Computed values

- GaInPSb (010) surface in Cm, No. 8, 6.3 Å film: HSE electron affinity 4.47 eV
- Sn2CdTe3 (100) surface in I4/mmm, No. 139, 8.8 Å film: r²SCAN electron affinity 4.23 eV
- Zn2MgSrF8 (010) surface in Cmmm, No. 65, 10.6 Å film: HSEsol electron affinity 2.56 eV
- Al2SiTe (110) surface in I-42d, No. 122, 6.3 Å film: r²SCAN+SOC electron affinity 4.99 eV
- Hg2Zn2STe3 in Cm, (010) surface, 4.3 Å film: HSE electron affinity 3.22 eV
- imiterite (HgAg2S2) in P2_1/c, No. 14, (010) surface plane, 3.9 Å film: GGA-PBEsol electron affinity 4.11 eV
- CuSiAsS (11-20) surface in R3m, No. 160, 9.4 Å film: r²SCAN+SOC electron affinity 4.81 eV
- Ga2In3P4Sb (010) surface in Cm, No. 8, 8.2 Å film: r²SCAN electron affinity 3.88 eV
- sodium bifluoride (001) surface in Pnnm, No. 58, 6.9 Å film: SCAN+rVV10 electron affinity 1.28 eV
- LuSeO3F (010) surface in P2_1/m, No. 11, 13.8 Å film: HISS electron affinity 2.03 eV
- LaSeO3F (100) surface in P-1, No. 2, 9.2 Å film: HSEsol electron affinity 2.09 eV
- ZrS2IBr in P-1, No. 2, 2D form, 2 layers: rev-vdW-DF2 electron affinity 4.79 eV
- InAl2Sb3 in Cc, (010) surface, 6.7 Å film: HSE electron affinity 4.49 eV
- CuYSrSe3 (001) surface in P2_1/m, No. 11, 8.7 Å film: HSE electron affinity 3.04 eV
- HgK2Te2 (001) surface in C2/m, No. 12, 8.4 Å film: GGA-PBEsol electron affinity 2.12 eV
- nickel selenite (100) surface in Pnma, No. 62, 11.7 Å film: HSE (remark: not the ground state) electron affinity 4.25 eV
- BiCdCsBr6 (11-20) surface in P312, No. 149, 10.9 Å film: HSE electron affinity 3.39 eV
- MgMnBi2S4Br2 in C2/m, (100) surface, 12.5 Å film: r²SCAN (remark: not the ground state) electron affinity 3.86 eV
- NiTeS, 2D form: HISS (remark: doubtful) electron affinity 4.38 eV
- tin sesquioxide in C2/m, No. 12, 2D form, 2 layers: HISS electron affinity 3.05 eV
- lanthanum vanadate (001) surface in I4_1/a, No. 88, 11.9 Å film: HISS+SOC electron affinity 3.13 eV
- Sr2Ca2SbBiO in I4mm, (100) surface, 4.8 Å film: vdW-DF3-opt2 electron affinity 2.87 eV
- PtHf2S3Se3 in Cm, No. 8, 2D form, 1 layer: HSE06+D3 electron affinity 4.52 eV
- Pt2STe3 in C2/m, No. 12, 2D form, 2 layers: HSE06+D3(BJ) electron affinity 4.54 eV
- HgCd3Se4 (010) surface in Pmn2_1, No. 31, 14.9 Å film: vdW-DF2 electron affinity 5.28 eV
- vanadium nitride (110) surface in I4_1md, No. 109, 7.5 Å film: r²SCAN electron affinity 3.00 eV
- SnAg2STe2 (100) surface in Cmc2_1, No. 36, 6.6 Å film: rev-vdW-DF2 electron affinity 4.42 eV
- Sn5Ge3O8 in Pmm2, No. 25, 2D form, 2 layers: DFT-LDA (remark: doubtful) electron affinity 4.00 eV
- TaInOBr4 in C2, No. 5, 2D form, 4 layers: DFT-LDA electron affinity 5.45 eV
- Pd2MnO6 in P-31m, No. 162, 2D form, 2 layers: OFR2 electron affinity 6.26 eV
- InAl2P2Sb in P3m1, (11-20) surface, 4.1 Å film: DFT-LDA electron affinity 3.89 eV
- Mg2GeSiN4 (110) surface in Pmn2_1, No. 31, 8.4 Å film: HSE electron affinity 2.16 eV